DFT results

rhombohedral Pd3AuSn2Sb6 (space group R-3, rhombohedral) / MACE-MPA-0 (machine-learned potential) / volume: 24.3 Å³/atom
monoclinic Na2AuBi3ZrS8 (space group C2/m, monoclinic) / PET-OMat-S (machine-learned potential) (remark: without LO-TO splitting) / highest zone-center phonon: 290 cm-1
tetragonal Pb4SnS4Te (space group I4mm, tetragonal), ε_[100] = -0.5%, uniaxial / r²SCAN / volume: 28.8 Å³/atom
monoclinic Co2Ru4Ni6Cu3 (space group C2/m, monoclinic), ε_[010] = -0.75%, uniaxial / HSE12 (remark: doubtful) / energy relative to the unstrained cell: 0.062 meV/atom / uniaxial stress, positive in tension: -0.860 GPa